First-principles data

| Crystal | Symmetry | System | measured | Theory | Remark | E_surf [J/m²] |
|---|---|---|---|---|---|---|
| K8Pb2O7(O2) | #1 | (11-1) slab | - | r²SCAN | - | 0.38 |
| CsRb2TlAt4 | #123 | (118) slab | - | r2SCAN+rVV10 | - | 0.23 |
| Pd2HgPb | #225 | (211) slab | - | r2SCAN+rVV10 | - | 1.02 |
| Zr2Nb4Fe7 | #166 | (10-11) slab | - | r²SCAN | - | 2.55 |
| CsRa4B3N6 | Im-3m | (110) surface | - | r²SCAN | may be polar | 0.63 |
| Nd3Tb3CrBiTe | #174 | (11-20) slab | - | GGA-PBEsol | - | 0.88 |
| CsAgI2 | #63 | (151) slab | - | r²SCAN | - | 0.12 |
| Ta6IrAu | #200 | (100) slab | - | r²SCAN | - | 2.78 |
| Ag3NiPd6Se8 | #1 | (12-1) slab | - | r²SCAN | - | 0.68 |
| Mn4Co | #166 | (01-15) slab | - | r²SCAN | - | 1.80 |
| Nb6BiSb | #210 | (311) slab | - | r²SCAN | - | 1.92 |
| MnV5N3 | #8 | (111) slab | - | r²SCAN | - | 2.26 |
| Tl2S | #194 | (0001) slab | - | r2SCAN+rVV10 | - | 0.15 |
| orthorhombic CoTe2 | #58 | (120) slab | - | r²SCAN | - | 0.44 |
| Co7Ge3 | #12 | (101) slab | - | r²SCAN | - | 1.55 |
| Y2Zr2O7 | #38 | (010) slab | - | r²SCAN | - | 0.93 |
| Ba2Tc3O8 | #65 | (100) slab | - | r²SCAN | may be polar | 1.23 |
| Ba(BF4)F | #4 | (11-1) slab | - | r²SCAN | - | 0.33 |
| FeO(O2) | #74 | (100) slab | - | r²SCAN | - | 0.24 |
| Cr6CN3 | R3 | (11-26) surface | - | r²SCAN | - | 1.79 |
| CrRuP | Pnma | (100) surface | - | r²SCAN | - | 2.03 |
| ZrO2 | #194 | (11-22) slab | ZrO2 (phase not stated): mean surface energy = 0.6 J/m² | r²SCAN | perhaps lowered by a distortion | 0.61 |
| Na2NiCoO4 | #74 | (110) slab | - | r²SCAN | - | 0.77 |
| Nd2NiPtO6 | #14 | (011) slab | - | r²SCAN | may be polar | 1.91 |